First-principles data

neutral I atom interacting with a neutral Ba atom in vacuum, lowest electronic state found, spin-unrestricted; scalar-relativistic r2SCAN (remark: spin-contaminated, so the true ground state's may differ); net number of unpaired spins (0.9 Å apart) 3
neutral Ge atom interacting with a neutral Zr atom in vacuum, lowest electronic state found, spin-unrestricted; scalar-relativistic MP2 (remark: unlike r2SCAN's); net number of unpaired spins (1.5 Å apart) 0.00; net number of unpaired spins (1.6 Å apart) 0.00; net number of unpaired spins (2.2 Å apart) 2
neutral Ca atom interacting with a neutral Tl atom in vacuum, lowest electronic state found, spin-unrestricted; scalar-relativistic r2SCAN (remark: spin-contaminated, so the true ground state's may differ); net number of unpaired spins (2.8 Å apart) 1
neutral Mg atom interacting with a neutral La atom in vacuum, lowest electronic state found, spin-unrestricted; scalar-relativistic ωB97M-V (remark: unlike r2SCAN's); net number of unpaired spins (0.7 Å apart) 3; net number of unpaired spins (0.8 Å apart) 3; net number of unpaired spins (1.1 Å apart) 3; net number of unpaired spins (1.2 Å apart) 3; net number of unpaired spins (1.5 Å apart) 1; net number of unpaired spins (1.6 Å apart) 1
neutral N atom interacting with a neutral La atom in vacuum, lowest electronic state found, spin-unrestricted; scalar-relativistic PBE0 (remark: unlike r2SCAN's); net number of unpaired spins (0.8 Å apart) 0.00
neutral Rh atom interacting with a neutral W atom in vacuum, lowest electronic state found, spin-unrestricted; scalar-relativistic r2SCAN; net number of unpaired spins (1.6 Å apart) 3; net number of unpaired spins (1.8 Å apart) 3; net number of unpaired spins (2 Å apart) 3
neutral S atom interacting with a neutral Ti atom in vacuum, lowest electronic state found, spin-unrestricted; scalar-relativistic CCSD(T) (remark: unlike r2SCAN's); net number of unpaired spins (1.2 Å apart) 2; net number of unpaired spins (1.3 Å apart) 0.00; net number of unpaired spins (1.4 Å apart) 0.00; net number of unpaired spins (1.5 Å apart) 0.00; net number of unpaired spins (1.6 Å apart) 0.00
an isolated pair of neutral Si and La atoms, lowest electronic state found, spin-unrestricted; scalar-relativistic Hartree-Fock (remark: unlike r2SCAN's); net number of unpaired spins (0.25 Å apart) 5; net number of unpaired spins (0.3 Å apart) 5; net number of unpaired spins (0.35 Å apart) 3; net number of unpaired spins (0.4 Å apart) 3; net number of unpaired spins (0.6 Å apart) 3; net number of unpaired spins (1 Å apart) 5
neutral K atom interacting with a neutral W atom in vacuum, lowest electronic state found, spin-unrestricted; scalar-relativistic r2SCAN; net number of unpaired spins (0.7 Å apart) 1; net number of unpaired spins (0.8 Å apart) 1; net number of unpaired spins (0.9 Å apart) 3; net number of unpaired spins (1 Å apart) 1; net number of unpaired spins (1.1 Å apart) 1; net number of unpaired spins (1.2 Å apart) 3
neutral He atom interacting with a neutral O atom in vacuum, lowest electronic state found, spin-unrestricted; scalar-relativistic r2SCAN; net number of unpaired spins (0.05 Å apart) 0.00; net number of unpaired spins (0.07 Å apart) 0.00; net number of unpaired spins (0.1 Å apart) 0.00; net number of unpaired spins (0.125 Å apart) 0.00; net number of unpaired spins (0.15 Å apart) 0.00; net number of unpaired spins (0.2 Å apart) 0.00
neutral Mg atom interacting with a neutral Mo atom in vacuum, lowest electronic state found, spin-unrestricted; scalar-relativistic r2SCAN (remark: spin-contaminated, so the true ground state's may differ); net number of unpaired spins (0.2 Å apart) 2; net number of unpaired spins (0.5 Å apart) 2; net number of unpaired spins (0.6 Å apart) 2; net number of unpaired spins (0.7 Å apart) 2; net number of unpaired spins (1.4 Å apart) 2; net number of unpaired spins (1.5 Å apart) 2
neutral Fe atom interacting with a neutral Pt atom in vacuum, lowest electronic state found, spin-unrestricted; scalar-relativistic r2SCAN; net number of unpaired spins (1.4 Å apart) 4; net number of unpaired spins (1.5 Å apart) 4; net number of unpaired spins (1.6 Å apart) 4; net number of unpaired spins (1.8 Å apart) 4; net number of unpaired spins (2 Å apart) 4
an isolated pair of neutral Rb and Xe atoms, lowest electronic state found, spin-unrestricted; scalar-relativistic r2SCAN; net number of unpaired spins (3.75 Å apart) 1; net number of unpaired spins (4 Å apart) 1
neutral Sc atom interacting with a neutral W atom in vacuum, lowest electronic state found, spin-unrestricted; scalar-relativistic r2SCAN; net number of unpaired spins (0.3 Å apart) 1; net number of unpaired spins (0.35 Å apart) 1; net number of unpaired spins (0.4 Å apart) 1; net number of unpaired spins (0.45 Å apart) 1; net number of unpaired spins (0.5 Å apart) 1; net number of unpaired spins (0.6 Å apart) 1
neutral Tc atom interacting with a neutral Sb atom in vacuum, lowest electronic state found, spin-unrestricted; scalar-relativistic PBE0 (remark: unlike r2SCAN's); net number of unpaired spins (1.2 Å apart) 0.00
neutral Ar atom interacting with a neutral Ag atom in vacuum, lowest electronic state found, spin-unrestricted; scalar-relativistic r2SCAN; net number of unpaired spins (1.2 Å apart) 1; net number of unpaired spins (1.3 Å apart) 1; net number of unpaired spins (1.4 Å apart) 1; net number of unpaired spins (1.5 Å apart) 1; net number of unpaired spins (1.6 Å apart) 1; net number of unpaired spins (1.8 Å apart) 1
neutral Ar atom interacting with a neutral W atom in vacuum, lowest electronic state found, spin-unrestricted; scalar-relativistic r2SCAN; net number of unpaired spins (1.3 Å apart) 4; net number of unpaired spins (1.4 Å apart) 4; net number of unpaired spins (1.5 Å apart) 4; net number of unpaired spins (1.6 Å apart) 4; net number of unpaired spins (1.8 Å apart) 4; net number of unpaired spins (2 Å apart) 4
neutral Cr atom interacting with a neutral Nb atom in vacuum, lowest electronic state found, spin-unrestricted; scalar-relativistic r2SCAN (remark: spin-contaminated, so the true ground state's may differ); net number of unpaired spins (1.8 Å apart) 1; net number of unpaired spins (2 Å apart) 1
neutral Ga atom interacting with a neutral Pd atom in vacuum, lowest electronic state found, spin-unrestricted; scalar-relativistic Hartree-Fock (remark: unlike r2SCAN's); net number of unpaired spins (0.7 Å apart) 3; net number of unpaired spins (0.8 Å apart) 3; net number of unpaired spins (1.1 Å apart) 3
an isolated pair of neutral Si and V atoms, lowest electronic state found, spin-unrestricted; scalar-relativistic r2SCAN; net number of unpaired spins (1.1 Å apart) 3; net number of unpaired spins (1.2 Å apart) 3; net number of unpaired spins (1.3 Å apart) 3; net number of unpaired spins (1.4 Å apart) 3; net number of unpaired spins (1.5 Å apart) 3; net number of unpaired spins (1.6 Å apart) 3
neutral Kr atom interacting with a neutral Te atom in vacuum, lowest electronic state found, spin-unrestricted; scalar-relativistic Hartree-Fock (remark: unlike r2SCAN's); net number of unpaired spins (2.6 Å apart) 2
an isolated pair of neutral Se and Re atoms, lowest electronic state found, spin-unrestricted; scalar-relativistic Hartree-Fock (remark: unlike r2SCAN's); net number of unpaired spins (0.35 Å apart) 3; net number of unpaired spins (0.5 Å apart) 3; net number of unpaired spins (0.8 Å apart) 3; net number of unpaired spins (0.9 Å apart) 3; net number of unpaired spins (1 Å apart) 3; net number of unpaired spins (1.6 Å apart) 5
an isolated pair of neutral He and S atoms, lowest electronic state found, spin-unrestricted; scalar-relativistic r2SCAN; net number of unpaired spins (0.25 Å apart) 0.00; net number of unpaired spins (0.3 Å apart) 0.00; net number of unpaired spins (0.35 Å apart) 0.00; net number of unpaired spins (0.4 Å apart) 0.00; net number of unpaired spins (0.45 Å apart) 0.00; net number of unpaired spins (0.5 Å apart) 0.00
neutral Al atom interacting with a neutral Y atom in vacuum, lowest electronic state found, spin-unrestricted; scalar-relativistic r2SCAN; net number of unpaired spins (0.5 Å apart) 2; net number of unpaired spins (0.6 Å apart) 0.00; net number of unpaired spins (0.7 Å apart) 0.00; net number of unpaired spins (0.8 Å apart) 0.00; net number of unpaired spins (0.9 Å apart) 4; net number of unpaired spins (1 Å apart) 4
an isolated pair of neutral Ne and Lu atoms, lowest electronic state found, spin-unrestricted; scalar-relativistic LDA (remark: unlike r2SCAN's); net number of unpaired spins (0.7 Å apart) 3; net number of unpaired spins (0.8 Å apart) 3
neutral As atom interacting with a neutral Hg atom in vacuum, lowest electronic state found, spin-unrestricted; scalar-relativistic LDA (remark: unlike r2SCAN's); net number of unpaired spins (0.35 Å apart) 3; net number of unpaired spins (2.2 Å apart) 1
an isolated pair of neutral Fe and In atoms, lowest electronic state found, spin-unrestricted; scalar-relativistic ωB97M-V (remark: unlike r2SCAN's); net number of unpaired spins (1.1 Å apart) 3
an isolated pair of neutral Al and Mo atoms, lowest electronic state found, spin-unrestricted; scalar-relativistic ωB97M-V (remark: unlike r2SCAN's); net number of unpaired spins (1.2 Å apart) 1; net number of unpaired spins (2 Å apart) 3
neutral Be atom interacting with a neutral Te atom in vacuum, lowest electronic state found, spin-unrestricted; scalar-relativistic r2SCAN; net number of unpaired spins (0.4 Å apart) 0.00; net number of unpaired spins (0.45 Å apart) 0.00; net number of unpaired spins (0.5 Å apart) 0.00; net number of unpaired spins (0.6 Å apart) 0.00; net number of unpaired spins (0.7 Å apart) 0.00; net number of unpaired spins (0.8 Å apart) 0.00
an isolated pair of neutral Sc and Ti atoms, lowest electronic state found, spin-unrestricted; scalar-relativistic MP2 (remark: unlike r2SCAN's); net number of unpaired spins (1.2 Å apart) 1
neutral Cr atom interacting with a neutral Ir atom in vacuum, lowest electronic state found, spin-unrestricted; scalar-relativistic r2SCAN; net number of unpaired spins (0.3 Å apart) 3; net number of unpaired spins (0.35 Å apart) 3; net number of unpaired spins (0.4 Å apart) 1; net number of unpaired spins (0.45 Å apart) 1; net number of unpaired spins (0.5 Å apart) 3; net number of unpaired spins (0.6 Å apart) 5
neutral Cu atom interacting with a neutral Ge atom in vacuum, lowest electronic state found, spin-unrestricted; scalar-relativistic Hartree-Fock (remark: unlike r2SCAN's); net number of unpaired spins (1.5 Å apart) 3; net number of unpaired spins (1.6 Å apart) 3; net number of unpaired spins (1.8 Å apart) 3; net number of unpaired spins (2 Å apart) 3